According to r²SCAN+rVV10, the etch step (*O)2SiF2 + FNO(g) → (*O)SiF3 + *ONO (FNO breaking the Si-O back bond; once the site has reacted with 1 HF) on a-SiO2 with 4.1 surface OH sites per nm² (at the Si that starts bonded to F at 1.57, F at 1.58, O at 1.60 and O at 1.61 Å, whose 1.61 Å bond breaks, 1.45 nm² cell) (remark: not checked against measurements; one patch of a glass that a learned potential made; one site of one small amorphous model; the surface is metastable, as it has a lower form) has a pre-reaction adsorption energy (negative = favorable) of -0.52 eV, an energy of reaction (infinitely separated reactants to product) of -0.48 eV and a reaction energy at the most favourable site found (product relative to separated reactants) of -0.58 eV.
According to r²SCAN+rVV10, the etch step (*Si)3SiH + H2O(g) → (*Si)3Si(OH) + H2(g) (H2O replacing H) on Si(111), with one H on each top Si atom (1.15 nm² cell) (remark: not checked against measurements) has a pre-reaction adsorption energy, negative for a bound state of -0.11 eV, a reaction energy ΔE = E(separated products) − E(separated reactants) of -0.61 eV, an energy of the adsorbed products relative to the separated reactants, before desorption of -0.64 eV and a product desorption energy of 0.03 eV.
According to RPBE//r²SCAN+rVV10, the etch step (*Si)SiF3 + HF(g) → *SiH + SiF4(g) (HF breaking the last Si-Si back bond; once the site has reacted with 2 F2) on Si0.5Ge0.5(100)-2×1 capped with one F per dimer atom (at a site where one Si atom starts bonded to F at 1.56, F at 1.59, F at 1.60, Si at 2.34 Å, 1.22 nm² cell) (remark: not checked against measurements; one random arrangement of the alloy) has a pre-reaction adsorption energy, negative for a bound state of 0.02 eV and a reaction energy ΔE = E(separated products) − E(separated reactants) of -1.99 eV.